Calculations on Cd2TiSnO6 (R3) with PBEsol yield a volume per atom of 12.4 Å^3/atom. With PBEsol, we obtain for TiPt₃Si₃Ge (No. 6) (+2% [010] uniaxial strain, lateral dimensions fixed) a mean NN distance of 2.455 Å, a minimum first-shell distance around Ti of 2.528 Å and a longest Ti bond length in the first coordination shell of 2.963 Å. With PBE, we obtain for In₆GaSb (No. 187) a DOS within ~0.2 eV of E_F of 0.537 states/eV per atom. With GFN1-xTB (tight binding), we obtain for WMo3S8 (Pmm2) (+2% biaxial strain in the (010) plane, other dimensions held) (remark: doubtful: it relaxed to a cell whose proportions differ from the given one's by over 8%) an average electron effective mass of 0.79 m₀. Calculations on MoTaCSi (No. 160) with SevenNet-l3i5 (machine-learned potential) yield an enthalpy of formation of -0.36 eV/atom. With HSE06, we obtain for Cd₅S₄Se (No. 119) a computed energy band gap of 2.00 eV. With r2SCAN, we obtain for Ti₄WC₂N₃ (No. 160) a volume per atom of 9.9 Å^3/atom. With PBEsol, we obtain for chalcopyrite ZnSnAs₂ an enthalpy of formation of -0.15 eV/atom. Experiment gives it a formation enthalpy of -58.6 kJ/mol. Calculations on Lu4GaNbO10 (Cc) with PBE yield a volume per atom of 14.9 Å^3/atom. Calculations on a 2D slab of TiSn₂S₃Se₃ with r2SCAN (remark: doubtful) yield an electron affinity χ of 6.01 eV. With HSE03, we obtain for Hf3PtS3Se5 (P3m1) a computed lowest direct bandgap of 1.409 eV. Calculations on Ag₂InSn (No. 65) with PBE yield a compression modulus of 64 GPa.